low-density a-InGaZnO4 model with ρ = 5.24 g·cm⁻³, O atom (neighbours Ga at 1.83 Å (which has 4 O), Zn at 1.92 Å (3 O), Zn at 2.04 Å (4 O)), undefected host, quenched structure no. 6, broadening width 1 eV, energies corrected to reproduce the experimental peak in ZnO
functional: r2SCAN with a full core hole
remark: such values missed their lab check; a learned potential made the glass
O K-edge absorption onset at a cross section of 0.25 Mb: 532.03 eV
absorption-weighted mean photon energy ⟨E⟩ at the O K edge from 528 to 548 eV: 538.73 eV
energy position of peak 1 of 3 in the O K-edge X-ray absorption near-edge structure: 534.1 eV
absorption peak position E_peak at the O K edge (peak 2 of 3): 542.3 eV
O K-edge photoabsorption peak location (no. 3 of 3): 545.7 eV